When Fe2PdPt8 (space group C2/m) is calculated with DFT (r2SCAN), the mean Bader charge on iron atoms is 0.99 e, the mean Bader charge on palladium atoms is 0.13 e and the mean Bader charge on platinum atoms is -0.26 e.
When LuSb2O4Cl (space group P4/mmm) is calculated with DFT (r2SCAN), the G-modulus is 48.9 GPa, the modulus of elasticity in tension is 124 GPa, the ν is 0.26, the density ρ is 7.01 g/cm3, the bulk modulus (K) is 77.5 GPa and the universal anisotropy factor A_U is 1.9.
When TaFe3 (space group R3m) is calculated with DFT (r2SCAN), the net magnetization is 1.46 T and the spin polarisation P(E_F) is 5 %.
When Ba4ZnPu3O12 (space group P-1) is calculated with r2SCAN+U, the zz component of the Zn electric-field-gradient tensor in its principal axis system is -6.09 ×10²¹ V/m², the EFG asymmetry (Zn) is 0.22, the absolute value of the nuclear quadrupole coupling constant of zinc is 18.0 MHz and the max. NQR freq. (Zn) is 5.34 MHz.
We ran DFT (r2SCAN) on K4Pa3TaN8 (space group R-3m) and found that its shortest Ta–N distance is 2.17 Å, its shortest Pa–N distance is 2.27 Å and its shortest K–N distance is 2.91 Å.
We ran r2SCAN+rVV10 on Ba2MgAsP (space group Cmc2_1) and found that its elastic stiffness constant C11 is 81.8 GPa, its elastic stiffness constant C12 is 22.5 GPa, its elastic stiffness constant C13 is 26.4 GPa, its elastic stiffness constant C22 is 62.0 GPa, its elastic stiffness constant C23 is 29.5 GPa and its elastic stiffness constant C33 is 64.4 GPa.
We ran r2SCAN+U+rVV10 on CoNpI6 (space group C2/m) and found that its shortest Co–I distance is 2.83 Å and its shortest Np–I distance is 2.97 Å.
We ran DFT (r2SCAN) on La2Ni4PdGa3 (space group P-4m2) and found that its plasma energy ħω_p is 3.91 eV, its square root of the mean-square Fermi velocity is 3.90 ×10⁵ m/s, its ρ_0λ product is 13.4 ×10⁻¹⁶ Ω m², its smallest intraband plasma frequency is 3.09 eV, its largest intraband plasma frequency is 4.26 eV and its ρλ product along the best axis is 11.2 ×10⁻¹⁶ Ω m².
We ran r2SCAN shifted to the HSE06 gap on Ag3VF8 (space group C222) and found that its index of refraction along a at a wavelength of 589 nm is 1.66, its real part of the refractive index for E ∥ b at 589 nm is 1.64 and its RI at 589 nm (along c) is 1.12.
We ran r2SCAN+rVV10 on SnSbSe (space group R-3m) and found that its conduction-band effective mass is 0.30 m_0.
When CsRb3K2F6 (space group C2/m) is calculated with hybrid DFT (HSE06), the calculated band-gap energy is 7.6 eV.
We ran DFT (r2SCAN) on Nb2VRh (space group Ama2) and found that its unscreened Drude ħω_p is 3.64 eV, its minimum Drude plasma frequency over polarization directions is 3.56 eV, its lowest plasmon energy is 10.50 eV, its −ε′/ε″ (633 nm) is 0.19, its solar energy absorption of an opaque layer is 32 % and its fraction of daylight transmitted by a 10-nm-thick film is 11 %.
We ran DFT (r2SCAN) on Ba2PdThO6 (space group Fm-3m) and found that its zz component of the Ba electric-field-gradient tensor in its principal axis system is 0.00 ×10²¹ V/m², its zz component of the Pd electric-field-gradient tensor in its principal axis system is 0.00 ×10²¹ V/m², its zz component of the Th electric-field-gradient tensor in its principal axis system is 0.00 ×10²¹ V/m², its zz component of the O electric-field-gradient tensor in its principal axis system is 9.29 ×10²¹ V/m², its EFG asymmetry (O) is 0.00 and its absolute value of the nuclear quadrupole coupling constant of oxygen is 5.75 MHz.
We ran DFT (r2SCAN) on Ce3AlVS7 (space group P63) and found that its absolute value of the nuclear quadrupole coupling constant of vanadium is 0.772 MHz and its max. NQR freq. (V) is 0.165 MHz.
We ran r2SCAN+U on Tl2Pu2Br7 (space group Cmmm) and found that its Tl 6s PDOS per atom integrated over occupied states is 1.9, its centre of gravity of the occupied Tl 6s states with respect to the Fermi energy is -6.20 eV, its Tl 6p PDOS per atom integrated over occupied states is 0.7, its Pu 6d PDOS per atom integrated over occupied states is 1.5, its Pu 5f PDOS per atom integrated over occupied states is 5.6 and its centre of gravity of the occupied Pu 5f states with respect to the Fermi energy is -1.38 eV.
When MgPtAuIn (space group F-43m) is calculated with DFT (r2SCAN), the shortest Mg–Au distance is 2.83 Å, the shortest Mg–Pt distance is 2.83 Å and the shortest Pt–In distance is 2.83 Å.